compound  space group  system  method  remark  result
Lu1 Mn2 Ru2 Sc1 Si4  #21  -  DFT-PBEsol  -  mean density of states in a window of roughly ±0.4 eV centred on EF 0.524 states/eV per atom; spin polarization near the Fermi level -16.32 %; Hill-averaged shear modulus GH 75.66 GPa; Hill-averaged Young's modulus 196.4 GPa; ω_max(Γ) of the simulation cell 476.6 cm^-1; max. atomic spin moment ms 2.438 μB
Ta2Ti6Si5Ge3  Pm  -  DFT (r2SCAN)  -  mean density of states in a window of roughly ±0.4 eV centred on EF 0.540 states/eV per atom
Ba6Mg7  R-3m  -  N12  -  mean density of states in a window of roughly ±0.4 eV centred on EF 1.046 states/eV per atom
Ge6 Nb2 Ta1  #21  -  DFT (r2SCAN)  -  mean density of states in a window of roughly ±0.4 eV centred on EF 0.324 states/eV per atom
Ca2 Ni3 Pt1  #166  C_i^{0} center, cell size N_atoms = 24  DFT-PBEsol  -  mean density of states in a window of roughly ±0.4 eV centred on EF 0.676 states/eV per atom
Ba1 La1 Te2  #194  V_Te^{0} center, cell size N_atoms = 32  DFT (r2SCAN)  -  mean density of states in a window of roughly ±0.4 eV centred on EF 0.592 states/eV per atom
Ti2V2CrC5  R3m  -  DFT-PBEsol  doubtful: the cell's symmetry or starting geometry may have kept it from a lower structure  mean density of states in a window of roughly ±0.4 eV centred on EF 0.484 states/eV per atom; max. atomic spin moment ms 0.000 μB; spin polarization near the Fermi level 0.81 %
NiSi2 (nickel disilicide)  #139  Au_Ni center, biaxial ε∥ = -0.75% on (001), 25% Au  LAK  -  mean density of states in a window of roughly ±0.4 eV centred on EF 0.313 states/eV per atom
Mo3 Se8 Ta1  #44  Bi_Mo center (site 2 of 2), 1 out of 6  MS-PBEl  -  mean density of states in a window of roughly ±0.4 eV centred on EF 0.481 states/eV per atom
InAg  Pmma  -  vdW-DF2  -  mean density of states in a window of roughly ±0.4 eV centred on EF 0.305 states/eV per atom
NbAu2  P6/mmm  Sn substituting for Au, 1 in 18  DFT-PBEsol  -  mean density of states in a window of roughly ±0.4 eV centred on EF 0.589 states/eV per atom
SrCr2As2  I4/mmm  neutral As vacancy, 25-atom cell  DFT (r2SCAN)  not the ground state  mean density of states in a window of roughly ±0.4 eV centred on EF 0.617 states/eV per atom; spin polarization near the Fermi level 2.07 %; net spin magnetization integrated over the cell 29.91 μB; max. atomic spin moment ms 3.471 μB